Calculated properties

[PBE+D3(BJ)] ReMoTa2S8 (Cm), 2D sheet, 1 layer: electron work function = 5.4 eV
[PBE0@PBE] ordered GeTe0.5Se0.5 (Pmc21), 2D sheet, 1 layer: CBM depth below vacuum = 3.0 eV